DFT results

When Cu11O2(AsO4)6 in #2 (gap: HSE06, wavelength: 248, period: 100, width: 30, height: 150) is calculated with Meep, on r2SCAN+U with the gap of HSE06, the wire-grid polarizer extinction ratio at 248 nm is 9.4 dB and the WGP transmittance at 248 nm is 66 %.
We ran Meep, on r2SCAN on MgNiTe2 in P-3m1 (gap: own, wavelength: 248, period: 100, width: 30, height: 150) and found that its wire-grid polarizer extinction ratio at 248 nm is 39.6 dB and its WGP transmittance at 248 nm is 42 %.
When Tb2(CN2)NBr in #65 is calculated with Meep, on r2SCAN with the gap of HSE06, the wire-grid polarizer extinction ratio at 248 nm is 13.8 dB and the WGP transmittance at 248 nm is 57 %.
When TbCdGa in P-62m is calculated with Meep, on r2SCAN, the wire-grid polarizer extinction ratio at 248 nm is 22.9 dB and the WGP transmittance at 248 nm is 46 %.
We ran Meep, on r2SCAN on CuSn2As3 in Cc and found that its wire-grid polarizer extinction ratio at 248 nm is 30.2 dB and its WGP transmittance at 248 nm is 50 %.
When Ba3Bi5O12 in #230 is calculated with Meep, on r2SCAN, the wire-grid polarizer extinction ratio at 248 nm is 11.4 dB and the WGP transmittance at 248 nm is 63 %.
We ran Meep, on r2SCAN on YAuSi in #194 and found that its wire-grid polarizer extinction ratio at 248 nm is 32.9 dB and its WGP transmittance at 248 nm is 45 %.
When cobalt rhodium oxide (CoRh2O4) in #227 is calculated with Meep, on r2SCAN with the gap of HSE06, the wire-grid polarizer extinction ratio at 248 nm is 30.6 dB and the WGP transmittance at 248 nm is 46 %.